* InN (space group #216): PBEsol average κ$_L$ at 300 K 114.4 W/(m K), mean phonon thermal conductivity κ$_{ph}$ at 300 K, excluding phonon-isotope scattering 115.7 W/(m K); vs observed: InN (P63mc): thermal conductivity 1.2 W/(cm K)
* VTaGe$_4$ (space group #12), pressurized to 20 GPa: PBEsol V/N 13.6 A^3/atom
* WRu$_2$Zn (space group #225): PBEsol ρ(300 K) 20.0 μΩ-cm
* Sn3Se2Te (space group P21/m), on the lattice of Pb3Se2Te: HSE06 computed VBM–CBM gap 0.54 eV
* Zn3As2O8 (space group P-1): MACE-MPA-0 (machine-learned potential) lowest zone-center optical phonon frequency (negative if imaginary) 41.30 cm⁻¹
* Ti$_3$Mo$_5$ (space group #5): PBEsol density of states N(E) averaged over approximately E$_F$ ± 0.2 eV 0.905 states/eV per atom, Voigt–Reuss–Hill shear modulus 69.91 GPa, E$_{VRH}$ 188.6 GPa, Poisson's ratio ν$_H$ in the Hill approximation 0.349, longitudinal acoustic velocity (polycrystalline average) 5.977 km/s, v$_t$ (polycrystal) 2.879 km/s
* Cd$_7$S$_2$Se$_2$Te$_3$ (space group #12): r²SCAN density of states N(E) averaged over approximately E$_F$ ± 0.4 eV 0.175 states/eV per atom
* CsRhTe$_2$ (space group #166): PBEsol average electron effective mass 0.17 m₀
* Ga$_3$AlAs$_4$ (space group #6): LDA computed VBM–CBM gap 0.53 eV; vs observed: Ga0.75Al0.25As (alloy, F-43m): band gap 1.81 eV (film, 300 K, direct, reflectivity)
* ScSn$_2$ (space group #63): HSEsol lowest zone-center optical phonon frequency (negative if imaginary) 62.10 cm⁻¹
* Mg$_2$LaBiO$_6$ (space group #148): HSE06 computed lowest direct band-gap energy E$_{dir}$ 3.884 eV
* NaLiV$_2$S$_4$ (space group #164), in the NaLiTa$_2$S$_4$ lattice: HSE06 lowest zone-center optical phonon frequency (negative if imaginary) 54.48 cm⁻¹